Simulation summary

reaction MoH2(Cp)* → MoH2* + (Cp)* on Mo(110); RPBE//rev-vdW-DF2; forward activation barrier from the adsorbed reactant: 0.98 eV
loss of one O atom from adsorbed RuO₃ to the Ru(0001) surface, leaving RuO₂* and O*, at an oxygen precoverage of 9.8 atoms per nm², simulation cell of 1.02 nm² in the surface plane; RPBE//rev-vdW-DF2; forward activation barrier from the adsorbed reactant: 0.38 eV; activation energy of the reverse reaction from the separately adsorbed products: 0.84 eV; transition-state energy relative to that on the clean surface, both referenced to the gas phase: 1.82 eV